Calculated properties

restructured clean m-HfO2(001) after substituting 2 Br for each of 0.9 O atoms per nm², reaction O(surface) + 2 HBr(g) → 2 Br(surface) + H2O(g), 1.05 nm² surface cell by HSE06//r2SCAN+rVV10 (remark: not checked against measurements) -> mean reaction energy between zero coverage and this coverage -2.63 eV